First-principles data

sodium silver chloride Na3Ag2Cl5 (C2/m) by PBE => shortest distance between two atoms 2.814 Å
TiMoAl4 (C2/m) by PBEsol => shortest distance between two atoms 2.615 Å
niobium diarsenide (C2/m) by PBEsol => shortest distance between two atoms 2.452 Å
monoclinic niobium(IV) telluride (C2/m) by PBE => shortest distance between two atoms 2.680 Å
SrSiN2 (P21/c) by PBEsol => shortest distance between two atoms 1.716 Å
In2SnSiO7 (Cm) by PBEsol => shortest distance between two atoms 1.603 Å
Au2Cu3 (C2/m) by PBEsol => shortest distance between two atoms 2.572 Å
Ni-Ag compound Ni5Ag2 (C2/m) by PBE => shortest distance between two atoms 2.418 Å
ordered Sn0.5Si0.5O2(110) surface (C2221), d_slab = 10.2 Å by PBEsol (remark: doubtful) => shortest distance between two atoms 1.600 Å
WP2 (C2/m) by PBEsol => shortest distance between two atoms 2.186 Å
ordered AlAs0.75Sb0.25 (Cm) by PBE => shortest distance between two atoms 2.464 Å
ordered PbSe0.2Te0.8 (C2/m) by PBE => shortest distance between two atoms 3.154 Å